Simulation summary

Within HSEsol+SOC, Ta2RuAl3(10-10) (space group P63/mmc, hexagonal) (13.3-Å-thick slab) is found to have an average DOS within approximately ±0.2 eV of the Fermi level of 0.437 states/eV per atom.
Within PET-OMat-S (machine-learned potential), TbPd2Ge2(100) (space group I4/mmm, tetragonal) (4.2-Å-thick slab) is found to have a specific surface energy of 1.07 J m⁻².
A neutral Pt vacancy (next to 7 Cu, 2 Ge and 3 Pt) in Pt4Cu5Ge (space group P-1) (30-atom cell, from the pure elements) was studied in optB88-vdW (remark: doubtful: it includes the strain energy of another functional's geometry), where its defect formation enthalpy ΔHf equals 0.77 eV.
Sc6GeS5(010) (space group C2/m, monoclinic) (11.0-Å-thick slab) was studied in HSE12s (remark: doubtful: it includes the strain energy of another functional's geometry), where its specific surface energy equals 1.03 J m⁻².
Pt4Co3NiGa4 (space group P-1, triclinic) was studied in HSE06, where its average DOS within approximately ±0.4 eV of the Fermi level equals 0.272 states/eV per atom, its spin polarization near the Fermi level equals -4.03 % and its maximum atom-resolved spin moment equals 2.005 μ_B.
P incorporated on the As sublattice (site 1 of 3) in ScAs3S6 (space group P21/m, monoclinic) (1 out of 12) was studied in r2SCAN+D3(BJ), where its lattice parameter along the a axis equals 10.94 Å, its lattice parameter b equals 3.515 Å, its c-axis lattice parameter equals 11.38 Å, its average distance from the dopant site to its 3 nearest neighbors equals 2.181 Å and its lattice volume change on a per-atom basis equals 0.326 %.
Cs2MoOF5(100) (space group I4mm, tetragonal) (9.7-Å-thick slab) was studied in HSE06, where its average nearest-neighbor distance equals 2.155 Å, its geometric slab thickness excluding atomic radii equals 9.132 Å and its minimum atomic pair distance r_min equals 1.685 Å.
A neutral vacancy on the Mn sublattice in ZrMnZn4 (space group F-43m, cubic) (24-atom host supercell) was studied in PBEsol (remark: doubtful), where its total spin magnetic moment of the cell equals 2.019 μ_B.
Hf2Sb(001) (space group I4/mmm, tetragonal) (18.9-Å-thick slab) was studied in HSEsol (remark: doubtful: it includes the strain energy of another functional's geometry), where its specific surface energy equals 2.69 J m⁻².
Within SCAN+rVV10, a neutral vacancy on the Ta sublattice in PdTa2Te6 (space group C2/m, monoclinic) (27-atom host supercell) is found to have an average DOS within approximately ±0.4 eV of the Fermi level of 0.402 states/eV per atom.
Within PET-OMat-S (machine-learned potential), Li incorporated on the Pd sublattice (site 2 of 2) in Ti3Pd4Ag (space group Pmma, orthorhombic) (1 out of 16) is found to have a substitutional energy of 1.11 eV.
Within r2SCAN, Sb incorporated on the Sc sublattice in ScTaN2 (space group P63/mmc, hexagonal) (1 out of 8) is found to have an average DOS within approximately ±0.4 eV of the Fermi level of 0.043 states/eV per atom.
A two-dimensional (2D) nanosheet of BiSBr (space group P21/m, monoclinic) (layer count 1) was studied in HISS, where its electron effective mass equals 0.29 m_e.
Within PET-OMAD-S (machine-learned potential), Ca incorporated on the Mg sublattice in Mg2LaPt2 (space group P2/m, monoclinic) (1 out of 12) is found to have a substitutional energy of 0.40 eV.
Within PBEsol, TaV2Ru (space group F-43m) is found to have a lowest zone-center optical phonon frequency (negative if imaginary) of 205.1 cm⁻¹.
Within SevenNet-0 (machine-learned potential), Li4La3SbO8 (space group I4mm, tetragonal) is found to have a largest normal-mode wavenumber at the simulation cell's Brillouin-zone center of 656.2 cm⁻¹.
Within PBEsol, a neutral As-on-Ti antisite defect in a sheet of Ti2SiAsTe2 (24-site supercell, all Δμ = 0 relative to the elemental phases) is found to have a defect formation enthalpy ΔHf of 3.49 eV.
TiMnSb(001) (space group P4/nmm, tetragonal) (12.1-Å-thick slab) was studied in WC, where its work function Φ equals 3.61 eV.
Within PBEsol, the (010) surface of La2WMoC3 (space group Cm) (3.4 Å film) is found to have an average DOS within approximately ±0.2 eV of the Fermi level of 0.742 states/eV per atom.
TiV2Ir(110) (space group Ama2, orthorhombic) (9.8-Å-thick slab) was studied in vdW-DF-C09, where its work function Φ equals 3.64 eV.
Within HSE06, Sr2CaPbS4 (space group P2/m, monoclinic) is found to have a calculated largest Eg near the Fermi energy of 3.119 eV and a calculated highest occupied to lowest unoccupied eigenvalue gap of 3.119 eV.
Within LDA, CsKPdH2(110) (space group I4mm, tetragonal) (9.0-Å-thick slab) is found to have a calculated band gap of 1.40 eV.
A neutral vacancy on the Ca sublattice in Ca2Zn3Ga4Al (space group P-4m2, tetragonal) (40-atom host supercell) was studied in r2SCAN+SOC, where its average DOS within approximately ±0.4 eV of the Fermi level equals 0.280 states/eV per atom.
Within r2SCAN, Ti3IrO(110) (space group Cmcm, orthorhombic) (8.6-Å-thick slab) is found to have an average DOS within approximately ±0.4 eV of the Fermi level of 0.733 states/eV per atom.